PBE0-D3(BJ)//ωB97X-D3(BJ) predicts that gaseous SnF4 (name: tin tetrafluoride) (remark: not checked against measurements) has a vertical ionization energy of 14.77 eV, an adiabatic ionization energy of 13.84 eV, a vertical electron affinity of 1.58 eV, an adiabatic electron affinity of 2.49 eV and an anion vertical detachment energy of 3.98 eV.
r2SCAN+rVV10 predicts that one Mg atom on free-standing monolayer InSe with one Se vacancy in the upper face (where it lands from above, in a periodic sheet of 63 atoms) has a highest filled level relative to the vacuum (on the atom's side) of -5.19 eV and a lowest empty level relative to the vacuum (on the atom's side) of -3.97 eV.
RPBE//PBE0-D3(BJ) gives the gas-phase reaction AlHBr2 → AlBr + HBr (remark: the same calculation in ωB97M-V missed its lab check) a reaction enthalpy at 298 K of 184.9 kJ/mol.
ωB97X-D3(BJ) gives gaseous SiH2(py)⁺ (doublet, cation of: dihydrido(pyridine)silicon) a zero-point energy of 2.955 eV.
rev-vdW-DF2 predicts that the loss of one Cl atom from adsorbed Mo(CH3)Cl2 to the Mo(110) surface, leaving Mo(CH3)Cl* and Cl* (remark: this method puts whole depositions too far uphill) has a reaction energy (each species adsorbed separately) of -0.82 eV.
LDA on r2SCAN+rVV10 geometries predicts that an isolated slab with 7 metal-atom layers built from bulk P42/nmc Hf0.5Zr0.5O2 in the (100) orientation (clean slab, Hf and Zr on alternating planes, indexed to a 3.6 × 3.6 × 5.2 Å bulk cell) (remark: not checked against measurements) has an energy of the crystal that it was cut from relative to the bulk monoclinic (P21/c) phase of 84.5 meV per cation.
ωB97M-V//ωB97X-D3(BJ) gives the OsO2 + O⁺ + 2e⁻ channel in the electron ionization of gas-phase OsO3 (remark: not checked against measurements) a thermochemical threshold energy at 0 K of 19.76 eV.
ωB97M-V//ωB97X-D3(BJ) gives the gas-phase dissociation GeF(NH2)⁻ → GeF⁻ + NH2 (remark: not checked against measurements) a dissociation energy at 0 K of 3.05 eV.
HSE06 on r2SCAN geometries gives an O atom (bonded to 1 In, 1 Ga and 1 Zn; 2.50 Å from the defect) at interstitial H (charge -1; as a hydroxyl; nearest metals Ga at 2.4 Å, In at 2.6 Å, Ga at 2.7 Å, Ga at 2.9 Å and Zn at 3.1 Å) in amorphous InGaZnO4 quenched at 3 K/ps (remark: such values missed their lab check; a learned potential made the glass; metals trap two of the electrons, and in HSE06 such forms are almost never as stable as charge +1) a quadrupole coupling C_Q of ¹⁷O of -5.25 MHz.
HSE06 (partly with r2SCAN force constants) + T-matrix and Boltzmann transport predicts that B at the Si position (B(Si)) in beta-Si3N4 (direction-averaged, q = -1, n_def = 1e20 cm⁻³, carrier-phonon scattering not included) (remark: the same calculation in r2SCAN missed its lab check on dopants that give free carriers; this method makes the pure crystal's conductivity far too high) has a lattice thermal conductivity at 300 K (with only the defect's mass change) of 181 W/(m K).
transition-state theory on optB88-vdW//r2SCAN+rVV10 gives the reaction [C5H4N]* + Mo(PhEt)2 → [C5H4N]Mo(PhEt)* + PhEt (Mo(PhEt)2 = bis(ethylbenzene)molybdenum) at a full inhibitor layer of pyridine (bound by pyridine → C5H4N* + ½ H2; 4.7 per nm²) on W(110) (clean surface) (1.48 nm² surface unit cell, gas-phase pressure of 10 Pa) (remark: not checked against measurements; from a constrained structure, not a true saddle; with estimated vibrations) a log10 of the rate constant of the reaction from the adsorbed state in s⁻¹ (250 °C) of -35.8.
rev-vdW-DF2//r2SCAN+rVV10 gives the reaction Al* + 3 F* + PMe3(g) → AlF3(PMe3)(g) at the added Al atom (originally bonded to 5 F) on α-AlF3(01-12) carrying one AlF3 adspecies (lateral cell area of 1.92 nm²) (remark: not checked against measurements) an overall reaction energy per atom removed of 1.35 eV.
RPBE//rev-vdW-DF2 gives cyclo[CH(O)CH2CH2CHCHCH2CH2CH]* + * → cyclo[CCH2CH2CH(O)CHCH2CH2CH]* + H* over Rh(211) (remark: not checked against measurements) a reaction energy (each species adsorbed separately) of -0.21 eV.
ωB97M(2)//PBE0-D3(BJ) predicts that the gas-phase reaction SnBr4 + H2O → SnBr3(OH) + HBr (remark: not checked against measurements) has a reaction enthalpy at 298 K of 71.2 kJ/mol.
transition-state theory on ωB97M-V//r2SCAN+rVV10 predicts that the reaction O-H* + Ru(chd)(CO)3 → O-Ru(CO)3(chd·H)* (Ru(chd)(CO)3 = tricarbonyl(1,3-cyclohexadiene)ruthenium) at a full inhibitor layer of acetic acid (bound by AcOH + OH* → C2H3O2* + H2O; 0.7 per nm²) on methylated amorphous SiO2 (a model of SiOCH), with 2.8 Si-CH3 and 1.4 OH per nm² (1.45 nm² cell, gas at 10 Pa) (remark: not checked against measurements; a higher saddle may lie on the way; an unconfirmed saddle; one patch of a glass that a learned potential made; the product can fall back, so it assumes a further step that takes 1 s; the slab may have a lower form; with estimated vibrations) has a log10 of the net rate per site in s⁻¹, ignoring competing reactions (150 °C) of -38.4, a log10 of the net rate per site in s⁻¹, ignoring competing reactions (250 °C) of -34.1 and a log10 of the net rate per site in s⁻¹, ignoring competing reactions (350 °C) of -31.1.
GGA-PBEsol gives the band of the wag of SiH2 bonded to Cl and Si (one mode per cell) at the reacting site after the step SiH2Cl2(g) → SiH2Cl* + Cl* (at two bonded surface atoms (bare Si and bare Si)) on otherwise H-covered Si(110) (1.3 nm² cell) (remark: not checked against measurements; the product may have lower forms) an infrared intensity (per cell, field normal to the surface) of 86 km/mol.
RPBE on r2SCAN geometries gives an extra Zn atom in amorphous Ta4N5 (relaxed from the largest voids, mean over sites) (remark: not checked against measurements; a learned potential made the glass; the glass settled further at some sites) a solution energy (against bulk Zn) of 1.30 eV.
B2GP-PLYP-D3(BJ)//ωB97X-D3(BJ) predicts that the AlF2 + O⁺ + 2e⁻ channel in the electron ionization of gas-phase AlOF2 (remark: not checked against measurements) has a thermochemical threshold energy at 0 K of 18.14 eV.
HSE predicts that N at the O position (N(O)) in MgO (Fm-3m) (charge +1, spin 1, about D3d symmetry, nucleus: O with 6 Mg at 2.10 to 2.15 Å, 2.92 Å from the atom with the most spin, mean of 6 alike) has an isotropic ¹⁷O hyperfine coupling a of -4.06 MHz, an axial ¹⁷O hyperfine coupling b (A∥ = a + 2b) of -4.91 MHz, a quadrupole coupling eQVzz/h of ¹⁷O of -1.10 MHz, a field-gradient asymmetry η of 0.55, a net spin on the atom (in its Voronoi cell) of 0.053 electrons and a net s spin on the atom (in its PAW sphere) of 0.001 electrons.
PBE0-D3(BJ)//ωB97X-D3(BJ) predicts that the gas-phase dissociative electron attachment e⁻ + ScH(OMe)2 → ScH(OMe) + OCH3⁻ (remark: not checked against measurements) has a thermochemical threshold energy at 0 K of 3.46 eV.
r²SCAN predicts that the Cu adatom on Al-terminated D513 Cu2Al3(0001) (ideal bulk-truncated surface) (remark: this method missed its lab check on pure metals' adatoms; no saddle was resolved above the path's highest minimum; the saddle point is unconfirmed; another, rearranged cut of this plane is lower; this ideal face wouldn't be stable in equilibrium) has a migration barrier of 1.37 eV.
HSE06 + Boltzmann transport with a constant mean free path gives insizwaite (PtBi2) (r2SCAN-optimized geometry) (remark: the same calculation in r2SCAN missed its lab check; without dispersion, so weakly bound layers or chains may lie too far apart; the mean Hall coefficient's sign depends on the scattering that is assumed) an ordinary weak-field Hall coefficient at 295 K (negative if electron-like) of 6.05 ×10⁻¹⁰ m³/C.
RPBE predicts that the P_Ti substitutional defect at the coherent heterointerface of C54 TiSi2(001) and α-quartz SiO2(0001) (O-terminated) (one solute atom per 0.59 nm², matched at 1:1 surface cells, rotated by 0.1°, SiO2 strained by -2.9% and -3.4%, with a the shortest axis and c the longest) (remark: not checked against measurements; an idealized interface, with no sites tried inside the SiO2; the solute relaxes over 1 Å off that site) has a segregation energy from a substitutional site in bulk TiSi2 (negative if bound) (most stable site) of -2.23 eV.
LDA predicts that calcium- and silicon-codoped wurtzite AlN, with 8.33% and 8.33% of cation sites occupied, respectively ((0001) film, +2% epitaxial strain, one Al40Ca4Si4N48 SQS supercell) (remark: the same calculation in r2SCAN+rVV10 missed its lab check) has an optical permittivity perpendicular to c of 4.70 and an optical permittivity along c of 4.86.